1. ScPt₂Zn₂Ga₂ (space group R3̄m): GGA-PBEsol D(E) averaged from about 0.2 eV below to about 0.2 eV above EF 0.451 states/eV per atom, Voigt–Reuss–Hill shear modulus 30.76 GPa, modulus of elasticity (Hill average) 85.76 GPa, elastic stiffness constant C11 201.8 GPa, elastic stiffness constant C12 130.0 GPa, elastic stiffness constant C13 82.87 GPa
2. Mn5Ni (space group P-62m), (10-10) surface, 14.8 Å film: GGA-PBEsol (remark: doubtful) D(E) averaged from about 0.2 eV below to about 0.2 eV above EF 1.134 states/eV per atom, electron spin polarization in an energy window around EF 11.17 %, largest on-site spin moment 3.473 μB
3. Ti₄MoN₄ (space group I4/m), (100)-oriented surface, 13.2 Å slab: HSE calculated E_gap 0.0 eV
4. InAl3As2Sb2 (space group R3m): r2SCAN+D3(BJ)-ATM enthalpy of formation -0.3 eV per atom
5. Cd2Zn2Hg2S5Te (space group P1): PET-OMat-S (machine-learned potential) cell volume per atom 26 A^3/atom
6. Au₃Cu₂Ge (space group P4/mmm): r2SCAN-L D(E) averaged from about 0.4 eV below to about 0.4 eV above EF 0.325 states/eV per atom
7. AgCuFe₂O₄ (space group P6̄m2), neutral copper on the iron site (Cu_Fe), supercell of 32 atoms: HSE (remark: doubtful) calculated largest energy gap near the Fermi level 0.603 eV, calculated gap between the highest occupied and lowest unoccupied levels 0.603 eV, total magnetization of the cell 33 μB, largest on-site spin moment 4.223 μB
8. Mn₃Ru₂CoAs₃ (space group Amm2), (010)-oriented surface, 16.5 Å slab: GGA-PBEsol vacuum work function 4.4 eV
9. manganese gallate (space group C2/m), (010)-oriented surface, 6.0 Å slab: PBEsol+DMFT (remark: not the ground state) largest lasting magnetic moment of any d shell in the paramagnetic regime 4.853 μB, maximum equal-time d-shell moment 4.868 μB
10. ZrTa₂Pt₂Se₁₀ (space group P3m1), platinum-site bismuth (Bi_Pt) (site 2 of 2), 1 in every 6 substituted: r2SCAN+D3(BJ)-ATM+SOC (remark: doubtful: it includes the strain energy of another functional's geometry) substitution energy 1.6 eV
11. Co3Cu2 (space group Cm), neutral Co vacancy (site 5 of 6), 30-atom cell: BEEF-vdW D(E) averaged from about 0.4 eV below to about 0.4 eV above EF 1.030 states/eV per atom, electron spin polarization in an energy window around EF -68.84 %, total magnetization of the cell 27.46 μB, largest on-site spin moment 1.678 μB
12. RaPtBr₂Cl₄ (space group C2): HSE cell volume per atom 31 A^3/atom